neodymium copper oxide (Nd2Cu2O5) (space group Pbam); r2SCAN; hole mass (along c): 0.92 m_e; hole mass (along a): 6.2 m_e; hole mass (along b): 7.4 m_e
thallium chromium tin sulfide (Tl2Cr2SnS6) (space group P-31m); r2SCAN; hole mass (in the ab plane): 2.8 m_e; hole mass (along c): 0.20 m_e
scandium iridium oxide (Sc2IrO6) (space group P42/mnm); r2SCAN; hole mass (in the ab plane): 1.2 m_e; hole mass (along c): 2.9 m_e
SrAsS3 (space group P21/c); r2SCAN+rVV10; hole mass (at 10° from the normal to the ab plane): 1.2 m_e; hole mass (at 10° from a): 3.4 m_e; hole mass (along b): 5.9 m_e
magnesium nickel fluoride (MgNiF4) (space group I41md); r2SCAN+U; hole mass (in the ab plane): 7.9 m_e; hole mass (along c): 8.1 m_e
Ga2Si2O7 (space group P21/c); r2SCAN; hole mass (at 18° from the normal to the bc plane): 4.5 m_e; hole mass (at 18° from c): 6.5 m_e; hole mass (along b): 11 m_e
KAsIF3 (space group P-1); r2SCAN; hole mass (at 23° from a): 2.4 m_e; hole mass (at 8° from b): 4.6 m_e
AmBrCl (space group Pnma); r2SCAN+rVV10; hole mass (along b): 24 m_e; hole mass (along c): 43 m_e